C24H32Br2N4O6 in P-1, #2 was studied in r2SCAN+rVV10, where its number of electrons in occupied 2p states per N atom equals 3.7, its DOS-weighted average of E − E_VBM over occupied N 2p states equals -4.99 eV, its number of electrons in occupied 4p states per Br atom equals 5.0 and its DOS-weighted average of E − E_VBM over occupied Br 4p states equals -2.48 eV.
Cu2 Ni1 in Cm, #8 was studied in DFT-r2SCAN, where its number of electrons in occupied 3d states per Ni atom equals 8.9, its mean energy of the filled nickel 3d states measured from the Fermi level equals -1.61 eV, its number of electrons in occupied 3d states per Cu atom equals 9.8 and its mean energy of the filled copper 3d states measured from the Fermi level equals -2.98 eV.
Bi5 S8 in F-43m, #216 was studied in r2SCAN+rVV10, where its number of electrons in occupied 6s states per Bi atom equals 1.9, its mean energy of the filled bismuth 6s states measured from the Fermi level equals -10.08 eV, its number of electrons in occupied 6p states per Bi atom equals 2.2, its number of electrons in occupied 3p states per S atom equals 4.6 and its mean energy of the filled sulfur 3p states measured from the Fermi level equals -2.21 eV.
As2 Au2 K1 Rb3 in Pm, #6 was studied in r2SCAN+rVV10, where its number of electrons in occupied 4p states per Rb atom equals 6.0, its DOS-weighted average of E − E_VBM over occupied Rb 4p states equals -12.18 eV, its number of electrons in occupied 3p states per K atom equals 6.0, its DOS-weighted average of E − E_VBM over occupied K 3p states equals -15.01 eV, its number of electrons in occupied 5d states per Au atom equals 9.7 and its DOS-weighted average of E − E_VBM over occupied Au 5d states equals -3.83 eV.
Within r2SCAN+U, Ni1 O4 V1 Zn1 in C2221, #20 is found to have a number of electrons in occupied 3d states per Zn atom of 9.9, a DOS-weighted average of E − E_VBM over occupied Zn 3d states of -5.32 eV, a number of electrons in occupied 3d states per Ni atom of 8.2, a DOS-weighted average of E − E_VBM over occupied Ni 3d states of -3.15 eV, a number of electrons in occupied 3d states per V atom of 2.9 and a DOS-weighted average of E − E_VBM over occupied V 3d states of -3.49 eV.
Within DFT-r2SCAN, Ga3 Mo1 Ru4 in I4/mmm, #139 is found to have a number of electrons in occupied 4d states per Mo atom of 4.8, a mean energy of the filled molybdenum 4d states measured from the Fermi level of -3.78 eV, a number of electrons in occupied 4d states per Ru atom of 7.4, a mean energy of the filled ruthenium 4d states measured from the Fermi level of -2.54 eV, a number of electrons in occupied 4s states per Ga atom of 1.0 and a mean energy of the filled gallium 4s states measured from the Fermi level of -7.71 eV.
irarsite (IrAsS) in P213, #198 was studied in DFT-r2SCAN, where its number of electrons in occupied 3p states per S atom equals 4.4 and its DOS-weighted average of E − E_VBM over occupied S 3p states equals -4.26 eV.
Within DFT-r2SCAN, hexagonal tungsten silicide is found to have a number of electrons in occupied 5d states per W atom of 5.5, a DOS-weighted average of E − E_VBM over occupied W 5d states of -3.93 eV, a number of electrons in occupied 3p states per Si atom of 2.7 and a DOS-weighted average of E − E_VBM over occupied Si 3p states of -5.93 eV.